First-principles data

reaction HF* → F* + H* on Al-terminated θ-CuAl2(001) precovered with 10.9 F per nm², cell cross-section 1.46 nm^2 by rev-vdW-DF2 (remark: this method missed its lab check on clean surfaces' barriers; the layer has a lower arrangement that the search missed; the barrier may be too high, as the path starts above the reactants' lowest state; the surface itself rearranges; counts from the reactant's rearranged layer; the top may be too high, as its layer is in a higher form than the reactant's; the search may have missed a lower arrangement of the layer; may include a further rebuilding of the surface; the saddle is mainly another motion than the bond's breaking; the clean surface's value is doubtful) -> transition-state energy relative to that on the clean surface, both referenced to the gas phase 0.21 eV